First-principles data

Al–Cl pair (neutral atoms, isolated), lowest-energy electronic state found
functional: scalar-relativistic r²SCAN
HOMO eigenvalue at an interatomic distance of 0.9 Å: -3.65 eV
HOMO eigenvalue at an interatomic distance of 1 Å: -3.83 eV
HOMO eigenvalue at an interatomic distance of 1.1 Å: -4.16 eV
HOMO eigenvalue at an interatomic distance of 1.2 Å: -4.46 eV
HOMO eigenvalue at an interatomic distance of 1.3 Å: -4.68 eV
HOMO eigenvalue at an interatomic distance of 1.4 Å: -4.85 eV

Kr–W pair (neutral atoms, isolated), lowest-energy electronic state found
functional: scalar-relativistic r²SCAN
HOMO eigenvalue at an interatomic distance of 0.35 Å: -3.61 eV
HOMO eigenvalue at an interatomic distance of 0.4 Å: -4.16 eV
HOMO eigenvalue at an interatomic distance of 0.45 Å: -4.06 eV
HOMO eigenvalue at an interatomic distance of 0.5 Å: -4.73 eV
HOMO eigenvalue at an interatomic distance of 0.6 Å: -4.56 eV
HOMO eigenvalue at an interatomic distance of 0.7 Å: -4.54 eV

F–Al pair (neutral atoms, isolated), lowest-energy electronic state found
functional: scalar-relativistic r²SCAN
HOMO eigenvalue at an interatomic distance of 0.1 Å: -2.18 eV
HOMO eigenvalue at an interatomic distance of 0.125 Å: -1.63 eV
HOMO eigenvalue at an interatomic distance of 0.15 Å: -2.89 eV
HOMO eigenvalue at an interatomic distance of 0.2 Å: -6.74 eV
HOMO eigenvalue at an interatomic distance of 0.25 Å: -8.10 eV
HOMO eigenvalue at an interatomic distance of 0.3 Å: -6.74 eV

Cr–Xe pair (neutral atoms, isolated), lowest-energy electronic state found
functional: scalar-relativistic r²SCAN
HOMO eigenvalue at an interatomic distance of 2.2 Å: -3.13 eV
HOMO eigenvalue at an interatomic distance of 2.4 Å: -3.28 eV
HOMO eigenvalue at an interatomic distance of 2.6 Å: -3.42 eV
HOMO eigenvalue at an interatomic distance of 2.8 Å: -3.55 eV
HOMO eigenvalue at an interatomic distance of 3 Å: -3.64 eV
HOMO eigenvalue at an interatomic distance of 3.25 Å: -3.70 eV

C–Cl pair (neutral atoms, isolated), lowest-energy electronic state found
functional: scalar-relativistic r²SCAN
HOMO eigenvalue at an interatomic distance of 0.35 Å: -2.99 eV
HOMO eigenvalue at an interatomic distance of 0.4 Å: -3.04 eV
HOMO eigenvalue at an interatomic distance of 0.45 Å: -3.01 eV
HOMO eigenvalue at an interatomic distance of 0.5 Å: -2.94 eV
HOMO eigenvalue at an interatomic distance of 0.6 Å: -3.35 eV
HOMO eigenvalue at an interatomic distance of 0.7 Å: -4.00 eV

C–Pd pair (neutral atoms, isolated), lowest-energy electronic state found
functional: scalar-relativistic r²SCAN
HOMO eigenvalue at an interatomic distance of 0.45 Å: -4.64 eV
HOMO eigenvalue at an interatomic distance of 0.5 Å: -4.59 eV
HOMO eigenvalue at an interatomic distance of 0.6 Å: -3.47 eV
HOMO eigenvalue at an interatomic distance of 0.7 Å: -3.92 eV
HOMO eigenvalue at an interatomic distance of 0.8 Å: -4.02 eV
HOMO eigenvalue at an interatomic distance of 0.9 Å: -4.16 eV

Mg–Nb pair (neutral atoms, isolated), lowest-energy electronic state found
functional: scalar-relativistic r²SCAN
HOMO eigenvalue at an interatomic distance of 1.1 Å: -2.97 eV
HOMO eigenvalue at an interatomic distance of 1.2 Å: -2.88 eV
HOMO eigenvalue at an interatomic distance of 1.3 Å: -3.14 eV
HOMO eigenvalue at an interatomic distance of 1.4 Å: -3.34 eV
HOMO eigenvalue at an interatomic distance of 1.5 Å: -3.89 eV
HOMO eigenvalue at an interatomic distance of 1.6 Å: -3.69 eV

Ni–Rh pair (neutral atoms, isolated), lowest-energy electronic state found
functional: scalar-relativistic r²SCAN
HOMO eigenvalue at an interatomic distance of 0.3 Å: -4.06 eV
HOMO eigenvalue at an interatomic distance of 0.35 Å: -5.41 eV
HOMO eigenvalue at an interatomic distance of 0.4 Å: -5.73 eV
HOMO eigenvalue at an interatomic distance of 0.45 Å: -5.50 eV
HOMO eigenvalue at an interatomic distance of 0.5 Å: -4.45 eV
HOMO eigenvalue at an interatomic distance of 0.6 Å: -4.52 eV

Ba–W pair (neutral atoms, isolated), lowest-energy electronic state found
functional: scalar-relativistic r²SCAN
HOMO eigenvalue at an interatomic distance of 0.4 Å: -3.67 eV
HOMO eigenvalue at an interatomic distance of 0.45 Å: -5.37 eV
HOMO eigenvalue at an interatomic distance of 0.5 Å: -5.36 eV
HOMO eigenvalue at an interatomic distance of 0.6 Å: -1.43 eV
HOMO eigenvalue at an interatomic distance of 0.7 Å: -3.27 eV
HOMO eigenvalue at an interatomic distance of 0.8 Å: -4.34 eV

B–Zn pair (neutral atoms, isolated), lowest-energy electronic state found
functional: scalar-relativistic r²SCAN
HOMO eigenvalue at an interatomic distance of 0.1 Å: -6.96 eV
HOMO eigenvalue at an interatomic distance of 0.125 Å: -6.79 eV
HOMO eigenvalue at an interatomic distance of 0.15 Å: -6.53 eV
HOMO eigenvalue at an interatomic distance of 0.2 Å: -6.15 eV
HOMO eigenvalue at an interatomic distance of 0.25 Å: -6.08 eV
HOMO eigenvalue at an interatomic distance of 0.3 Å: -6.10 eV

Ge–Bi pair (neutral atoms, isolated), lowest-energy electronic state found
functional: scalar-relativistic r²SCAN
HOMO eigenvalue at an interatomic distance of 0.35 Å: -3.81 eV
HOMO eigenvalue at an interatomic distance of 0.4 Å: -3.55 eV
HOMO eigenvalue at an interatomic distance of 0.45 Å: -2.83 eV
HOMO eigenvalue at an interatomic distance of 0.5 Å: -2.70 eV
HOMO eigenvalue at an interatomic distance of 0.6 Å: -2.56 eV
HOMO eigenvalue at an interatomic distance of 0.7 Å: -2.80 eV

Ga–Au pair (neutral atoms, isolated), lowest-energy electronic state found
functional: scalar-relativistic r²SCAN
HOMO eigenvalue at an interatomic distance of 0.8 Å: -5.04 eV
HOMO eigenvalue at an interatomic distance of 0.9 Å: -5.32 eV
HOMO eigenvalue at an interatomic distance of 1 Å: -5.14 eV
HOMO eigenvalue at an interatomic distance of 1.1 Å: -4.38 eV
HOMO eigenvalue at an interatomic distance of 1.2 Å: -4.05 eV
HOMO eigenvalue at an interatomic distance of 1.3 Å: -4.38 eV